HSE gives a pair made of magnesium on the silicon site and carbon on the oxygen site in quartz (silicon(IV) oxide) (P3_221, no. 154) (charge -1, spin 1/2, about C1 symmetry, nucleus: O with 2 Si at 1.60 to 1.65 Å, 2.83 Å from the atom with the most spin) a ¹⁷O A-tensor eigenvalue of smallest magnitude of -4.37 MHz, an oxygen-17 hyperfine interaction tensor eigenvalue with the middle absolute value of -5.18 MHz, a largest-magnitude principal value of the ¹⁷O hyperfine tensor of -8.84 MHz and an A_iso^core(¹⁷O) of 0.53 MHz.
HSE gives Mn on Hf's site in monoclinic HfO2 (P21/c) (charge 0, spin 3/2, about C1 symmetry, nucleus: O with 1 Mn at 2.03 Å and 3 Hf at 2.16 to 2.27 Å, 2.03 Å from the atom with the most spin) a ¹⁷O A-tensor eigenvalue of smallest magnitude of -0.77 MHz, an oxygen-17 hyperfine interaction tensor eigenvalue with the middle absolute value of -1.13 MHz, a largest-magnitude principal value of the ¹⁷O hyperfine tensor of 5.74 MHz and an A_iso^core(¹⁷O) of -1.48 MHz.